First-principles data

Fm-3m Ag(100) on Cc Cu2SiS3(010) by r2SCAN+rVV10 → shortest nearest-neighbor distance across the interface 2.49 Å, interfacial dipole shift -0.822 eV
Sr3Sn2O7(100) on an InP(100) substrate by r2SCAN+rVV10 with HSE06 band edges → hole barrier from Sr3Sn2O7 into InP -2.25 eV, electron barrier from InP into Sr3Sn2O7 0.497 eV
Cr(110) on ScPO4(100) (zircon structure) by r2SCAN+rVV10 (remark: this method failed a lab check: a work of adhesion's change between two substrates) → work of separation W_sep 1.07 J m⁻², work of adhesion Wad (at most 2γ_metal) 1.07 J m⁻², angle of contact 131 deg
SrO(001) (rock salt structure) with a Sb(0001) overlayer by r2SCAN+rVV10 (remark: this method failed a lab check: a work of adhesion's change between two substrates) → work of separation W_sep 0.360 J m⁻², work of adhesion Wad (at most 2γ_metal) 0.357 J m⁻², angle of contact 79.1 deg
hexagonal MoTe2(0001) on a Rb2S(111) substrate by r2SCAN+rVV10 with HSE06 band edges → hole barrier from MoTe2 into Rb2S -0.496 eV, electron barrier from Rb2S into MoTe2 -2.25 eV
MoN(11-20) on a K2Te(111) substrate by r2SCAN+rVV10 (remark: this method failed a lab check: work of separation) → work of separation W_sep 0.953 J m⁻²
1L MoS2 on a ZrC(100) electrode by r2SCAN+rVV10 with HSE06 band edges (remark: this method failed a lab check: a barrier's change between two contacts, against spectra) → Schottky barrier to the conduction band 0.184 eV, Schottky barrier to the valence band 1.89 eV
Pnma Sb2Se3(100) on Cmc21 SrBi2Ta2O9(100) by r2SCAN+rVV10 with HSE06 band edges → hole barrier from Sb2Se3 into SrBi2Ta2O9 2.00 eV, electron barrier from SrBi2Ta2O9 into Sb2Se3 -0.396 eV